## β-plumbic oxide (P4₂/mnm), oxygen vacancy hopping, path: the easiest
r2SCAN on a learned potential's paths results
migration energy: 0.85 eV